Simulation summary

[r2SCAN + Landauer transport] the Σ29 (520)[001] symmetric tilt grain boundary in bcc Ta (remark: this method missed its lab check): specific resistance = 0.760 fΩ m², average reflection probability R = 57.1 %, specific Landauer conductance (per unit area) = 0.7516 ×10¹⁵ S/m²
[LAK + Landauer transport] fcc Cu(111) / 3 atomic planes of Ta-terminated WC-type TaN(0001) / fcc Cu(111) junction, films in order from the bottom, supercell of 4/3/4 surface cells, strained ≤ 0.4% to match, close-packed rows of each film at 30° then 30° to those of the film below, lower and upper leads as twin variants (remark: the same calculation in r2SCAN missed its lab check on sharp joins of pure metals; an idealized interface): specific resistance = 2.14 fΩ m², average reflection probability R = 70.5 %, specific Landauer conductance (per unit area) = 0.3298 ×10¹⁵ S/m²
[PBEsol+SOC + Landauer transport] fcc Ir(111) / L12 Al3Sc(111) junction, bottom layer named first, 13:3 surface-cell coincidence, residual strain ≤ 1.1%, close-packed rows at 16° to those of the preceding crystal (remark: the same calculation in r2SCAN missed its lab check on sharp joins of pure metals; an idealized interface): specific resistance = 1.51 fΩ m², average electron reflection coefficient, incident from the bottom Ir = 79.2 %, ⟨R⟩ from the top Al3Sc side = 32.4 %, specific Landauer conductance (per unit area) = 0.3692 ×10¹⁵ S/m²
[LAK + Landauer transport] fcc Rh(111)–fcc Rh(111) contact with a bcc Ta(110) interlayer 7 monolayers thick, stack listed bottom to top, 11:9:11 surface unit cells, maximum strain 0.4%, twist between close-packed rows of successive crystals 5° then 5°, leads aligned (remark: the same calculation in r2SCAN missed its lab check on sharp joins of pure metals; an idealized interface): specific resistance = 1.73 fΩ m², average reflection probability R = 79.3 %, specific Landauer conductance (per unit area) = 0.4599 ×10¹⁵ S/m²
[r2SCAN + Landauer transport] interface between Al- and Al2-terminated θ-CuAl2(110) slabs with 3.3 interfacial Cl atoms per nm², bottom layer named first, in-plane close-packed directions parallel (remark: this method missed its lab check on sharp joins of pure metals; an idealized interface; may not be converged; a lower structure may exist): specific resistance = 1.43 fΩ m², average reflection probability R = 56.2 %, specific Landauer conductance (per unit area) = 0.3925 ×10¹⁵ S/m²
[PBEsol + Landauer transport] the Σ7 (321)[-111] symmetric tilt grain boundary in fcc Ag (remark: the same calculation in r2SCAN missed its lab check): specific resistance = 0.186 fΩ m², average reflection probability R = 14.1 %, specific Landauer conductance (per unit area) = 0.7568 ×10¹⁵ S/m²
[PBEsol + Landauer transport] (31-42) twin boundary in WC-type WC (remark: the same calculation in r2SCAN missed its lab check on pure metals' clean boundaries): specific resistance = 5.81 fΩ m², average reflection probability R = 64.1 %, specific Landauer conductance (per unit area) = 0.1102 ×10¹⁵ S/m²
[LAK + Landauer transport] Σ51 (772)[1-10] symmetric tilt grain boundary in bcc Nb (remark: the same calculation in r2SCAN missed its lab check): specific resistance = 0.645 fΩ m², average reflection probability R = 54.3 %, specific Landauer conductance (per unit area) = 0.8422 ×10¹⁵ S/m²
[PBEsol + Landauer transport] asymmetric 22.6° grain boundary (13 -11 3)/(7 13 -9) (Σ13) in fluorite NiSi2 (remark: the same calculation in r2SCAN missed its lab check on pure metals' clean boundaries; a form of nearly equal energy has another resistance): specific resistance = 2.39 fΩ m², mean electron reflection probability for incidence from the (13 -11 3) grain = 58.1 %, mean electron reflection probability for incidence from the (7 13 -9) grain = 59.7 %, specific Landauer conductance (per unit area) = 0.2469 ×10¹⁵ S/m²
[LAK + Landauer transport] Cu(111)–Rh(111) junction of two fcc metals, bottom layer named first, 13:12 surface-cell coincidence, residual strain ≤ 1.1%, close-packed rows at 16° to those of the preceding crystal (remark: the same calculation in r2SCAN missed its lab check; an idealized interface): specific resistance = 0.418 fΩ m², average electron reflection coefficient, incident from the bottom Cu = 17.5 %, average electron reflection coefficient, incident from the top Rh = 59.4 %, specific Landauer conductance (per unit area) = 0.9195 ×10¹⁵ S/m²
[LAK + Landauer transport] the Σ19 (116)[1-10] symmetric tilt grain boundary in bcc W (remark: the same calculation in r2SCAN missed its lab check): specific resistance = 1.57 fΩ m², average reflection probability R = 54.8 %, specific Landauer conductance (per unit area) = 0.3493 ×10¹⁵ S/m²
[LAK + Landauer transport] fcc Cu(111)/hcp Ru(0001)/fcc Cu(111) junction with 7 atomic layers of Ru, stack listed bottom to top, 13:12:13 surface unit cells, maximum strain 1.8%, twist between close-packed rows of successive crystals 16° then 16°, leads aligned (remark: the same calculation in r2SCAN missed its lab check on sharp joins of pure metals; an idealized interface): specific resistance = 1.79 fΩ m², average reflection probability R = 66.6 %, specific Landauer conductance (per unit area) = 0.3719 ×10¹⁵ S/m²
[LAK + Landauer transport] the Σ77 (645)[11-2] symmetric tilt grain boundary in fcc Cu (remark: the same calculation in r2SCAN missed its lab check): specific resistance = 0.202 fΩ m², average reflection probability R = 18.5 %, specific Landauer conductance (per unit area) = 0.9112 ×10¹⁵ S/m²
[r2SCAN + Landauer transport] Al-terminated θ-CuAl2(110) / 7 atomic planes of N-terminated rock-salt TaN(111) / Al-terminated θ-CuAl2(110) junction, stack listed bottom to top, 3:7:3 surface unit cells, maximum strain 2.1%, twist between close-packed rows of successive crystals 17° then 17° (remark: this method missed its lab check on sharp joins of pure metals; an idealized interface; may not be converged): specific resistance = 8.35 fΩ m², average reflection probability R = 88.2 %, specific Landauer conductance (per unit area) = 0.1057 ×10¹⁵ S/m²
[r2SCAN + Landauer transport] the hcp Ru(0001) / Rh2Si-terminated MnP-type RhSi(101) junction, listed from the bottom up, matched at 12:3 surface cells, strained by up to 2.1%, close-packed rows parallel (remark: this method missed its lab check on sharp joins of pure metals; an idealized interface; may not be converged; sensitive to the cell, as the crystal has few channels): specific resistance = 5.47 fΩ m², average electron reflection coefficient, incident from the bottom Ru = 92.8 %, ⟨R⟩ from the top RhSi side = 38.6 %, specific Landauer conductance (per unit area) = 0.1201 ×10¹⁵ S/m²
[PBEsol + Landauer transport] Σ51 (551)[1-10] symmetric tilt grain boundary in fcc Ir (remark: the same calculation in r2SCAN missed its lab check): specific resistance = 0.575 fΩ m², average reflection probability R = 53.7 %, specific Landauer conductance (per unit area) = 0.9333 ×10¹⁵ S/m²